First-principles data

Within mTASK, PbZn7S7Se in P3m1 is found to have a m_h* (harmonic average over directions) of 0.607 m_e and a median optical transition energy E_med of 7.595 eV.

Within rev-vdW-DF2, SnPtS4 in P3m1 (-3% biaxial strain in the (0001) plane) is found to have a m_h* (harmonic average over directions) of 1.409 m_e, a total energy per atom referenced to zero strain of 22.27 meV/atom and a mean biaxial stress (tension positive) of -5.716 GPa.

Within GLLB-SC, GeSi5 in P-3m1, no. 164 is found to have a m_h* (harmonic average over directions) of 0.207 m_e.

Within rev-vdW-DF2, CaS2C2O6F6 in R-3, no. 148 (remark: doubtful) is found to have a m_h* (harmonic average over directions) of 5.263 m_e.

Within AK13, lead zirconate in Amm2, no. 38 (uniaxial [001] strain of -0.75%) is found to have a m_h* (harmonic average over directions) of 0.763 m_e.

Within HSE06+D3, CF5NS2 in P-1, no. 2 (+1% isotropic strain within the (100) plane) (remark: doubtful) is found to have a m_h* (harmonic average over directions) of 6.842 m_e.

Within PBEsol, Lu3AlO6 in Cmc2_1, no. 36 (+2.4% isotropic strain within the (100) plane) (remark: doubtful) is found to have a m_h* (harmonic average over directions) of 1.597 m_e.

Within TM, Ba2Sr2Se3Te in I4/mmm, no. 139 (external pressure of 6 GPa) (remark: doubtful) is found to have a m_h* (harmonic average over directions) of 0.395 m_e.

Y3NbO7 in Cmcm, no. 63 (+2.4% isotropic strain within the (001) plane) was studied in r²SCAN+D3(BJ), where its m_h* (harmonic average over directions) equals 2.022 m_e, its total energy per atom referenced to zero strain equals 13.12 meV/atom and its mean biaxial stress (tension positive) equals 6.540 GPa.

monoclinic Cu2SiS3 in Cc, no. 9 (-1.5% isotropic strain within the (001) plane) was studied in r²SCAN+D3(BJ)-ATM, where its m_h* (harmonic average over directions) equals 0.670 m_e, its total energy per atom referenced to zero strain equals 4.533 meV/atom and its mean biaxial stress (tension positive) equals -2.840 GPa.

Ba3Sr2PbO6 in C2 was studied in PBEsol (remark: doubtful), where its m_h* (harmonic average over directions) equals 1.045 m_e.

YLuSi2O7 in C2, no. 5 (with the lattice vectors of YLuGe2O7) was studied in PBEsol, where its m_h* (harmonic average over directions) equals 3.029 m_e.